[r2SCAN + spin-orbit coupling] LiTiCoSi (F-43m, #216): valence spin splitting = 0.00 meV, conduction spin splitting = 0.00 meV
[DFT-r2SCAN] YRh2Al (Fm-3m, #225): energy of formation = -0.92 eV per atom
[r2SCAN+U] Y2NiGeO6 (P21/c, #14): field gradient Vzz (Ge) = 1.87 ×10²¹ V/m², field gradient's asymmetry (Ge) = 0.52, quadrupole coupling size (Ge) = 8.85 MHz, highest NQR line (Ge) = 1.44 MHz
[DFT-HSE06] Sr2PbNiO5 (Cmc21, #36): calculated band gap = 1.58 eV
[r2SCAN+rVV10] C13H14Cl2CoN2 (P21/m, #11): elastic constant (C44) = 1.3 GPa, elastic constant (C55) = 4.3 GPa, elastic constant (C66) = 5.0 GPa, elastic constant (C15) = 0.0 GPa, elastic constant (C25) = -2.6 GPa, elastic constant (C35) = 3.1 GPa
[DFT-r2SCAN] Nb2W5Mo5 (C2/m): states at Fermi level with spin-orbit coupling = 0.43 per eV per atom
[r2SCAN+rVV10] Mo2Te3Se (Pm): mean Bader charge (Mo) = 0.75 e, mean Bader charge (Te) = -0.31 e, mean Bader charge (Se) = -0.59 e
[r2SCAN+U] Cs2KCeF6 (Fm-3m): energy above hull = 12 meV/atom, density = 4.12 g/cm³